We ran r2SCAN+U on tetragonal CuCrSbO₆ in P4₂nm and found that its MFP above which phonons contribute half of κ_L at room temperature from the Boltzmann transport equation with r²SCAN+U is 46.7 nm and its 4-phonon to total scattering rate ratio τ_4ph⁻¹/τ_tot⁻¹ for heat-carrying modes (phonon BTE, r2SCAN+U, 300 K) is 2.9 %. We ran r2SCAN+U on T′-La438 and found that its MFP above which phonons contribute half of κ_L at room temperature from the Boltzmann transport equation with r²SCAN+U is 14.2 nm and its 4-phonon to total scattering rate ratio τ_4ph⁻¹/τ_tot⁻¹ for heat-carrying modes (phonon BTE, r2SCAN+U, 300 K) is 9.0 %. When monoclinic Ca₂Mn₃O₈ in C2/m is calculated with r2SCAN+U, the MFP above which phonons contribute half of κ_L at room temperature from the Boltzmann transport equation with r²SCAN+U is 65.6 nm and the 4-phonon to total scattering rate ratio τ_4ph⁻¹/τ_tot⁻¹ for heat-carrying modes (phonon BTE, r2SCAN+U, 300 K) is 2.6 %. When MgCr2O4 in Fd-3m is calculated with r2SCAN+U, the MFP above which phonons contribute half of κ_L at room temperature from the Boltzmann transport equation with r²SCAN+U is 249.6 nm, the 4-phonon to total scattering rate ratio τ_4ph⁻¹/τ_tot⁻¹ for heat-carrying modes (phonon BTE, r2SCAN+U, 300 K) is 3.2 % and the relative increase in r²SCAN+U κ_ph at room temperature with isotope scattering switched off is 1.92 %. When monoclinic AgCuF₄ in P2₁/c is calculated with r2SCAN+U, the MFP above which phonons contribute half of κ_L at room temperature from the Boltzmann transport equation with r²SCAN+U is 9.0 nm and the 4-phonon to total scattering rate ratio τ_4ph⁻¹/τ_tot⁻¹ for heat-carrying modes (phonon BTE, r2SCAN+U, 300 K) is 15.9 %. When Mg2Co3O8 in P-1 is calculated with r2SCAN+U, the MFP above which phonons contribute half of κ_L at room temperature from the Boltzmann transport equation with r²SCAN+U is 56.5 nm and the 4-phonon to total scattering rate ratio τ_4ph⁻¹/τ_tot⁻¹ for heat-carrying modes (phonon BTE, r2SCAN+U, 300 K) is 4.0 %. We ran r2SCAN+U on triclinic Li₃Ni₅O₁₀ in P1 and found that its MFP above which phonons contribute half of κ_L at room temperature from the Boltzmann transport equation with r²SCAN+U is 27.0 nm and its 4-phonon to total scattering rate ratio τ_4ph⁻¹/τ_tot⁻¹ for heat-carrying modes (phonon BTE, r2SCAN+U, 300 K) is 5.8 %. When triclinic Mn₅Fe₄O₁₂ in P-1 is calculated with r2SCAN+U, the MFP above which phonons contribute half of κ_L at room temperature from the Boltzmann transport equation with r²SCAN+U is 91.1 nm and the 4-phonon to total scattering rate ratio τ_4ph⁻¹/τ_tot⁻¹ for heat-carrying modes (phonon BTE, r2SCAN+U, 300 K) is 4.0 %. We ran r2SCAN+U on cubic nickel oxide and found that its MFP above which phonons contribute half of κ_L at room temperature from the Boltzmann transport equation with r²SCAN+U is 161.2 nm and its relative weight of four-phonon (4ph) interactions in the overall scattering of heat-conducting phonons at room temperature from r2SCAN+U is 9.32 %. When rhombohedral MgCoTi(PO₄)₃ in R3c is calculated with r2SCAN+U, the MFP above which phonons contribute half of κ_L at room temperature from the Boltzmann transport equation with r²SCAN+U is 32.2 nm and the 4-phonon to total scattering rate ratio τ_4ph⁻¹/τ_tot⁻¹ for heat-carrying modes (phonon BTE, r2SCAN+U, 300 K) is 16.1 %. We ran r2SCAN+U on MnTaO4 in P-1 and found that its MFP above which phonons contribute half of κ_L at room temperature from the Boltzmann transport equation with r²SCAN+U is 47.6 nm, its 4-phonon to total scattering rate ratio τ_4ph⁻¹/τ_tot⁻¹ for heat-carrying modes (phonon BTE, r2SCAN+U, 300 K) is 4.2 % and its r2SCAN+U lattice thermal conductivity at room temperature for a grain size of 50 nm, normalized to the bulk value is 54 %. When orthorhombic HoVO₃ in Pnma is calculated with r2SCAN+U, the MFP above which phonons contribute half of κ_L at room temperature from the Boltzmann transport equation with r²SCAN+U is 58.0 nm and the 4-phonon to total scattering rate ratio τ_4ph⁻¹/τ_tot⁻¹ for heat-carrying modes (phonon BTE, r2SCAN+U, 300 K) is 6.4 %. When orthorhombic BaGd₂NiO₅ in Immm is calculated with r2SCAN+U, the MFP above which phonons contribute half of κ_L at room temperature from the Boltzmann transport equation with r²SCAN+U is 8.3 nm, the 4-phonon to total scattering rate ratio τ_4ph⁻¹/τ_tot⁻¹ for heat-carrying modes (phonon BTE, r2SCAN+U, 300 K) is 14.0 % and the r2SCAN+U lattice thermal conductivity at room temperature for a grain size of 50 nm, normalized to the bulk value is 76 %. When triclinic SrZnMn(PO₄)₂ in P-1 is calculated with r2SCAN+U, the MFP above which phonons contribute half of κ_L at room temperature from the Boltzmann transport equation with r²SCAN+U is 22.8 nm and the 4-phonon to total scattering rate ratio τ_4ph⁻¹/τ_tot⁻¹ for heat-carrying modes (phonon BTE, r2SCAN+U, 300 K) is 8.0 %. When orthorhombic CoFeO(PO₄) in Pnma is calculated with r2SCAN+U, the MFP above which phonons contribute half of κ_L at room temperature from the Boltzmann transport equation with r²SCAN+U is 20.7 nm and the 4-phonon to total scattering rate ratio τ_4ph⁻¹/τ_tot⁻¹ for heat-carrying modes (phonon BTE, r2SCAN+U, 300 K) is 11.3 %. When ScMoO2 in C2/c is calculated with r2SCAN+U, the MFP above which phonons contribute half of κ_L at room temperature from the Boltzmann transport equation with r²SCAN+U is 87.7 nm, the 4-phonon to total scattering rate ratio τ_4ph⁻¹/τ_tot⁻¹ for heat-carrying modes (phonon BTE, r2SCAN+U, 300 K) is 8.0 % and the relative increase in r²SCAN+U κ_ph at room temperature with isotope scattering switched off is 6.3 %. When orthorhombic YMoO₃ in Pnma is calculated with r2SCAN+U, the MFP above which phonons contribute half of κ_L at room temperature from the Boltzmann transport equation with r²SCAN+U is 2.1 nm, the 4-phonon to total scattering rate ratio τ_4ph⁻¹/τ_tot⁻¹ for heat-carrying modes (phonon BTE, r2SCAN+U, 300 K) is 24.5 % and the r2SCAN+U lattice thermal conductivity at room temperature for a grain size of 50 nm, normalized to the bulk value is 87.3 %. When wolframite-type manganese molybdate in P2/c is calculated with r2SCAN+U, the MFP above which phonons contribute half of κ_L at room temperature from the Boltzmann transport equation with r²SCAN+U is 11.5 nm and the 4-phonon to total scattering rate ratio τ_4ph⁻¹/τ_tot⁻¹ for heat-carrying modes (phonon BTE, r2SCAN+U, 300 K) is 5.8 %. We ran r2SCAN+U on HfV2O6 in C2/m and found that its MFP above which phonons contribute half of κ_L at room temperature from the Boltzmann transport equation with r²SCAN+U is 36.7 nm and its 4-phonon to total scattering rate ratio τ_4ph⁻¹/τ_tot⁻¹ for heat-carrying modes (phonon BTE, r2SCAN+U, 300 K) is 9.0 %. We ran r2SCAN+U on monoclinic Dy₂MnPdO₆ in P2₁/c and found that its MFP above which phonons contribute half of κ_L at room temperature from the Boltzmann transport equation with r²SCAN+U is 52.9 nm and its 4-phonon to total scattering rate ratio τ_4ph⁻¹/τ_tot⁻¹ for heat-carrying modes (phonon BTE, r2SCAN+U, 300 K) is 9.0 %. When spinel cadmium ferrite in Fd-3m is calculated with r2SCAN+U, the MFP above which phonons contribute half of κ_L at room temperature from the Boltzmann transport equation with r²SCAN+U is 79.0 nm, the 4-phonon to total scattering rate ratio τ_4ph⁻¹/τ_tot⁻¹ for heat-carrying modes (phonon BTE, r2SCAN+U, 300 K) is 4.8 % and the relative increase in r²SCAN+U κ_ph at room temperature with isotope scattering switched off is 1.04 %. We ran r2SCAN+U on triclinic Cu₃ZnV₄O₁₄ in P1 and found that its MFP above which phonons contribute half of κ_L at room temperature from the Boltzmann transport equation with r²SCAN+U is 6.1 nm and its 4-phonon to total scattering rate ratio τ_4ph⁻¹/τ_tot⁻¹ for heat-carrying modes (phonon BTE, r2SCAN+U, 300 K) is 31.0 %. We ran r2SCAN+U on monoclinic GaMoO₃ in C2/c and found that its MFP above which phonons contribute half of κ_L at room temperature from the Boltzmann transport equation with r²SCAN+U is 110.7 nm and its 4-phonon to total scattering rate ratio τ_4ph⁻¹/τ_tot⁻¹ for heat-carrying modes (phonon BTE, r2SCAN+U, 300 K) is 9.1 %. When tetragonal ZnNiGeO₄ in P4₁22 is calculated with r2SCAN+U, the MFP above which phonons contribute half of κ_L at room temperature from the Boltzmann transport equation with r²SCAN+U is 179.8 nm, the 4-phonon to total scattering rate ratio τ_4ph⁻¹/τ_tot⁻¹ for heat-carrying modes (phonon BTE, r2SCAN+U, 300 K) is 2.9 % and the relative increase in r²SCAN+U κ_ph at room temperature with isotope scattering switched off is 2.42 %.